Computed values

Me-amd adsorbed on Al/Ni-terminated NiAl(110) precovered with 4.9 CN per nm² (1.64 nm² cell, Me-amd: N,N'-dimethylacetamidinate) was studied in r²SCAN+rVV10//rev-vdW-DF2 (remark: the same calculation in rev-vdW-DF2 missed its lab check on clean surfaces; the clean surface's cell may differ in width), where its change in adsorption energy from the clean surface (positive if weaker) equals -0.36 eV.